Calculated properties

compound	case	theory	remark	quadrupole coupling C_Q of ⁷¹Ga [MHz]	field-gradient asymmetry η
amorphous InGaZnO4	Ga atom (bonded to 4 O; 3.01 Å from the defect) at an O vacancy holding two H (charge +2; as one H on metal and a hydroxyl; the missing O was bonded to 3 In and 1 Zn; nearest metals Zn at 1.7 Å, In at 2.2 Å, In at 2.3 Å, In at 2.5 Å and Zn at 3.0 Å)	DFT-r2SCAN	such values missed their lab check; a learned potential made the glass	8.7	0.28